Crystal  Symmetry  System  Functional  Remark  Result  experiment
monoclinic Gd<sub>3</sub>C<sub>2</sub>Cl<sub>3</sub>  P2<sub>1</sub>/m  -  PBE  -  theoretical density 5.53 g cm⁻³; energy relative to competing phases 12 meV/atom; cohesive energy E<sub>c</sub> 5.30 eV per atom; Fermi-level density of states 0.34 per eV per atom  -
rhombohedral UTeO<sub>6</sub>  R-3  -  r²SCAN  -  G-modulus 59 GPa; Young's modulus of elasticity 120 GPa  -
orthorhombic K<sub>2</sub>CrSe<sub>2</sub>  Immm  -  PBE  -  maximum magnetic moment on an individual atom 3.40 μ_B; magnetization 0.00 T; ferromagnetic stabilization energy relative to the lowest competing magnetic order -6 meV per magnetic atom  -
monoclinic CrMn<sub>2</sub>As<sub>2</sub>  C2/m  -  r²SCAN  -  maximum magnetic moment on an individual atom 3.91 μ_B; magnetization 0.00 T; abs((N_↑ − N_↓)/(N_↑ + N_↓)) at E<sub>F</sub> 0.0 %; ferromagnetic stabilization energy relative to the lowest competing magnetic order -261 meV per magnetic atom  -
SrCaMgP2  Cmc21  -  HSE06  -  atomic volume 25.2 Å³ per atom  -
trigonal Mn<sub>2</sub>Rh<sub>3</sub>Sb  P-3m1  -  r²SCAN  -  theoretical density 9.98 g cm⁻³; energy relative to competing phases 3 meV/atom; cohesive energy E<sub>c</sub> 4.75 eV per atom; Fermi-level density of states 0.23 per eV per atom  -
orthorhombic La<sub>2</sub>MgO<sub>4</sub>  Cmce  gap: HSE06  the Bethe-Salpeter equation (on r²SCAN's bands)  -  BSE-calculated electron–hole binding energy of the lowest-lying spin-singlet exciton 0.392 eV; energy spacing from the lowest singlet exciton (S<sub>1</sub>) to the first nondark one 0.000 meV; E(S<sub>1</sub>) − E(T<sub>1</sub>) 14.3 meV  -
Ba2ErNbO6  I4/m  -  PBE  -  atomic volume 15.2 Å³ per atom  -
tetragonal ZnMn<sub>4</sub>O<sub>5</sub>  I-4  start: HSE06  DFT (HSE06)  -  HSE06 band gap before the G0W0 quasiparticle correction 1.80 eV  -
BaTi2As2O  P4/mmm  -  r²SCAN  -  theoretical density 5.47 g cm⁻³; energy relative to competing phases -33 meV/atom; cohesive energy E<sub>c</sub> 5.15 eV per atom; Fermi-level density of states 0.24 per eV per atom  -
orthorhombic CrCl  Cmcm  -  r²SCAN+U+rVV10  -  maximum magnetic moment on an individual atom 3.98 μ_B; magnetization 0.00 T; ferromagnetic stabilization energy relative to the lowest competing magnetic order -120 meV per magnetic atom  -
tetragonal SmTaO<sub>4</sub> (samarium orthotantalate)  I4<sub>1</sub>/amd  -  PBE  -  theoretical density 6.97 g cm⁻³; energy relative to competing phases 81 meV/atom  SmTaO4 (C2/c): density = 8.55 g/cm³ (X-ray diffraction)
triclinic K<sub>2</sub>CS<sub>3</sub>·2H<sub>2</sub>O  P1  -  DD-r²SCANH  -  DD-r2SCANH minimum direct gap minus fundamental gap 0.02 eV  -
Ag2FeIO6  R-3  -  r²SCAN+rVV10  -  atomic volume 11.4 Å³ per atom  -
cubic CsK<sub>2</sub>RhF<sub>6</sub>  F-43m  -  r²SCAN  -  formation energy from the elements -2.62 eV per atom  -
triclinic YCuW₂O₈  P-1  -  r²SCAN  -  theoretical density 6.97 g cm⁻³; energy relative to competing phases 20 meV/atom; cohesive energy E<sub>c</sub> 6.33 eV per atom  -
SbNS2Cl6  Immm  -  diffusion Monte Carlo on cohesion (with LDA's fixed nodes)  -  E<sub>coh</sub> (DMC) 2.56 eV per atom  -
KMo2Cl3F4  C2  -  r²SCAN  -  magnetic moment per atom 0.00 Bohr magnetons per atom  -
tetragonal NaGdO<sub>2</sub>  I4<sub>1</sub>/amd  -  r²SCAN  -  bulk modulus 100 GPa  -
tetragonal Li<sub>2</sub>MgTiO<sub>4</sub>  I-4m2  -  PBE  -  theoretical density 3.40 g cm⁻³; energy relative to competing phases 29 meV/atom; cohesive energy E<sub>c</sub> 5.43 eV per atom  -
tetragonal Mg<sub>2</sub>ZnN<sub>2</sub>  P4<sub>2</sub>/nmc  -  HSE06  -  calculated minimum vertical gap between the valence and conduction bands 1.53 eV; theoretical density 3.86 g cm⁻³  -
rhombohedral CsMnCl<sub>3</sub> (cesium manganese trichloride)  R-3m  -  r²SCAN+U+rVV10  -  formation energy from the elements -1.98 eV per atom  formation enthalpy = -228.8 kcal/mol (CsMnCl3-I, rhombohedral, 298 K, solution calorimetry)
cubic LuMgPt<sub>2</sub>  Fm-3m  -  r²SCAN  -  theoretical density 13.67 g cm⁻³; energy relative to competing phases 32 meV/atom; cohesive energy E<sub>c</sub> 5.46 eV per atom; Fermi-level density of states 0.45 per eV per atom  -
orthorhombic TaVNi<sub>2</sub>B<sub>6</sub>  Amm2  -  r²SCAN  -  bulk modulus 289 GPa  -
rhombohedral Ag<sub>3</sub>BiSe<sub>3</sub>  R3c  -  r²SCAN+D4  -  theoretical density 7.52 g cm⁻³; energy relative to competing phases 40 meV/atom  -
hexagonal V<sub>2</sub>CN  P6<sub>3</sub>/mmc  -  r²SCAN  -  theoretical density 6.01 g cm⁻³; cohesive energy E<sub>c</sub> 6.35 eV per atom; Fermi-level density of states 0.46 per eV per atom  -
orthorhombic AgPbSeF  Cmme  -  r²SCAN+rVV10  -  formation energy from the elements -1.16 eV per atom  -
cubic CsPF<sub>6</sub> (caesium hexafluorophosphate)  Pa-3  -  an optimally tuned hybrid with spin-orbit coupling  -  calculated bandgap 14.51 eV  -
monoclinic Li<sub>3</sub>CuC<sub>6</sub>  C2/m  -  PBE  -  atomic volume 9.9 Å³ per atom  -
rhombohedral Hf<sub>8</sub>B<sub>3</sub>Te<sub>6</sub>  R-3m  -  r²SCAN+rVV10  the magnetic order is undecided  maximum magnetic moment on an individual atom 0.19 μ_B; magnetization 0.03 T; abs((N_↑ − N_↓)/(N_↑ + N_↓)) at E<sub>F</sub> 14 %; ferromagnetic stabilization energy relative to the lowest competing magnetic order 3.8 meV per magnetic atom  -
Rb2PdI5Br  P4212  -  HSE06  -  calculated minimum vertical gap between the valence and conduction bands 0.95 eV  -
tetragonal NaBS<sub>2</sub>O<sub>8</sub>  P-4  -  r²SCAN  -  formation energy from the elements -1.70 eV per atom  -